Computed values

We ran optB86b-vdW on r2SCAN geometries on Cr migration by the vacancy mechanism in TaB2 (P6/mmm) (on Ta's site, paired with a vacancy of Ta) (remark: not checked against measurements; activation energies built on it missed their lab check) and found that its migration energy in the (001) plane is 5.09 eV, its upper bound on the migration barrier for three-dimensional diffusion is 7.91 eV and its highest transition-state energy among the impurity hops, referenced to the ground-state impurity–vacancy complex is 2.81 eV.